Task: estimate the DFT-r2SCAN result for MgPtBe4 [F-43m].
Answer: V/N 10.2 Å³/atom